{"compound": "clean (0001) surface of ruthenium in comparison with amorphous TiO2 bearing 4.1 OH per square nanometer", "system": "initial uptake of tricarbonyl(trimethylenemethane)ruthenium after the inhibitor 3-hexyne (100 Pa; a full layer wherever it stays), under 10 Pa of precursor", "method": "transition-state theory on r2SCAN+rVV10 (no better than guessing on published processes)", "remark": "this method missed its lab check on sticking probabilities; first steps on ideal surfaces, not a film's selectivity; one patch of a glass that a learned potential made; the limits are for a further step that takes 1 s or no time; this approach missed its lab check on selectivity; uptake on Ru(0001) is rough; uptake on TiO2 is rough", "lower limit of log10 of the uptake rate on Ru(0001) over that on TiO2 (150 °C)": 2.0, "lower limit of log10 of the uptake rate on Ru(0001) over that on TiO2 (350 °C)": -8.9, "upper limit of log10 of the uptake rate on Ru(0001) over that on TiO2 (150 °C)": 3.7, "upper limit of log10 of the uptake rate on Ru(0001) over that on TiO2 (350 °C)": -7.0}